Computed values

Task: estimate the PBEsol result for a (001) film of NiAu (about 14 Å thick, with Pd for the outermost Au).
Answer: workfunction 4.93 eV

Q: What does r²SCAN give for TiRu$_3$RhAl$_3$(1 1 0) surface (P4mm) (10.6 Å film)?
A: The workfunction is 4.66 eV.

Task: estimate the r²SCAN result for the (11-20) surface of Sc4InC2S (P-6m2) (8.4 Å film).
Answer: workfunction 3.27 eV

Q: What does r²SCAN give for OsGa$_2$(0 0 1) surface (Fddd) (8.7 Å film)?
A: The workfunction is 4.57 eV.

Q: What does PBEsol give for MoPt$_4$(1 1 0) surface (I4/mmm) (7.7 Å film)?
A: The workfunction is 5.26 eV.

Task: estimate the BEEF-vdW result for TaB(1 0 0) surface (Cmcm) (9.8 Å film).
Answer: workfunction 4.45 eV
In experiments on TaB (Cmcm), the work function is 2.89 eV.

Q: What does r²SCAN give for SrAl$_2$H$_2$(11$\bar{2}$0) surface (P$\bar{3}$m1) (9.0 Å film)?
A: The workfunction is 3.74 eV.

Q: What does LDA give for IrB$_3$(11$\bar{2}$0) surface (P$\bar{6}$m2) (4.4 Å film)?
A: The workfunction is 5.60 eV.

Task: estimate the BEEF-vdW result for the (101) surface of LuAg4 (I4/m) (10.5 Å film).
Answer: workfunction 4.41 eV

Q: What does LDA give for a Sb substitutional on Se ($\mathrm{Sb_{Se}}$) (site 1 of 8) in a sheet of Hf$_3$Ti$_2$Se$_8$Te$_2$ (1 in 16)?
A: The workfunction is 5.51 eV.

Task: estimate the r²SCAN result for a (100) film of Zr$_4$PtCu (about 10 Å thick).
Answer: workfunction 3.27 eV

Q: What does LDA give for PuPt(0 0 1) surface (Cmcm) (8.5 Å film)?
A: The workfunction is 3.66 eV.